r2SCAN predicts that an O atom (bonded to 3 Ga at 1.86 to 1.97 Å) in amorphous In-Ga-O with In:Ga = 1:1 (defect-free quenched configuration #2) (remark: such values missed their lab check; a learned potential made the glass) has a C_Q (e²qQ/h) of ¹⁷O of 4.95 MHz and an asymmetry ηQ of the quadrupole coupling tensor of 0.30.
ωB97M-V/SMD//B3LYP-D4 gives the transition state in the aqueous cleavage of the Ti-N bond of Ti(NH2)3-NHTi(NH2)3 (a cluster model of a nitrogen-rich nitride of Ti) by HO2⁻ (keeping its O-O bond) (3 further explicit waters, etchant at 1 mol/L, direct path with no adduct; at this point: Ti-O forms and Ti-N breaks) a Wiberg index of the scissile Ti–N bond to the leaving group of 0.14, an IAO partial charge of the central Ti of 1.28 e, an IAO charge on the leaving N of -1.00 e and a WBI of the forming Ti–O bond of 0.56.
ωB97M-V//PBE0-D3(BJ) gives the gas-phase reaction ZrCl4(OMe2) → ZrCl4 + Me2O (remark: not checked against measurements) a reaction enthalpy for bond cleavage at 298 K of 73.6 kJ mol⁻¹, a ΔGr at 298 K and 1 bar of 29 kJ mol⁻¹, a ΔGr at 500 K and 1 bar of -2 kJ mol⁻¹ and a ΔGr at 700 K and 1 bar of -32 kJ mol⁻¹.
scalar-relativistic CCSD(T) gives an isolated He⁰–B⁰ atom pair (unrestricted formalism, lowest electronic state obtained) (remark: unlike r2SCAN's) a net number of unpaired electrons at 0.3 Å of 1, a net number of unpaired electrons at 0.35 Å of 1, a net number of unpaired electrons at 0.4 Å of 1, a net number of unpaired electrons at 0.8 Å of 1 and a net number of unpaired electrons at 0.9 Å of 1.
LAK on r²SCAN geometries gives an In atom (bonded to 5 O and 1 H; to 5 O without the defect; 2.21 Å from the defect) at an O vacancy holding one H (charge -1; as H on metal; the missing O was bonded to 1 In, 1 Ga and 1 Zn; nearest metals Ga at 2.0 Å, In at 2.1 Å, Zn at 2.4 Å, In at 3.2 Å and Zn at 3.5 Å) in amorphous indium gallium zinc oxide with an atomic ratio of In:Ga:Zn = 1:1:4 (remark: such values missed their lab check, which had only other elements; a learned potential made the glass; it may ionize in a larger cell; metals trap two of the electrons, and in HSE06 such forms are almost never as stable as charge +1) a ¹¹⁵In quadrupolar coupling constant C_Q of -264 MHz.
r²SCAN-D4//ωB97X-D3(BJ) predicts that the gas-phase ion-pair formation e⁻ + GaCl3(OMe2) → GaCl2(OMe2)⁺ + Cl⁻ + e⁻ (remark: not checked against measurements) has a thermodynamic threshold energy at 0 K of 7.48 eV.
rev-vdW-DF2//r²SCAN+rVV10 gives atomic O adsorbed on α-cristobalite SiO2(101) with 2.4 OSiMe3 and 2.4 OH per nm² (coverage 0.61 per nm², reacted: CH3O (with CH3 from the surface, on Si)) (remark: not checked against measurements; one of several forms of this termination; other products may be lower) a reaction energy for chemisorption from the gas, with reaction at the surface (negative = exothermic) of -5.87 eV.
B2GP-PLYP-D3(BJ)//ωB97X-D3(BJ) gives dissociative electron attachment to gas-phase TaO(NH2)2 yielding Ta(NH2)2⁻ + O (remark: not checked against measurements; spin-contaminated) a thermodynamic threshold energy at 0 K of 8.21 eV.
ωB97X-D3(BJ) predicts that gaseous TiF3⁺ (singlet, cation of: titanium trifluoride) has a Hirshfeld charge q(Ti) of 1.30 e and a Hirshfeld charge q(F) per atom of -0.10 e.
rev-vdW-DF2 predicts that Ni substituting for one Mo atom 0.7 Å beneath the stepped Mo(321) surface (remark: this method missed its lab check on pure metals) has a substitutional incorporation energy of Ni from its ferromagnetic elemental solid, with the displaced Mo placed in solid Mo of 0.03 eV and a seg. energy (ref. like site at depth 4.0 Å, negative favors this site) of -0.79 eV.
ωB97X-D3(BJ) predicts that gaseous SeCl(NMe2) (name: chloro(dimethylamido)selenium) has a zero-point energy of 2.304 eV.
r²SCAN + harmonic transition-state theory predicts that an As dangling bond (backed by two Ga and one As) near the interface of Al2O3 on As-terminated GaAs(001) (1.6 Å into the GaAs from interface 2, the lower As-terminated (001) face of GaAs against Al2O3, total charge 0, reaction: As-H → bare As + H in a nearby bond) (remark: one path at one site in one model; a route with other bond changes is lower; the bonds that change differ from those named; only H's modes are counted; no tunnelling; not checked against measurements) has a kH/kD for the forward reaction at 125 °C of 2.4, a kH/kD for the forward reaction at 400 °C of 1.8, a kH/kD for the reverse reaction at 125 °C of 2.5 and a kH/kD for the reverse reaction at 400 °C of 1.8.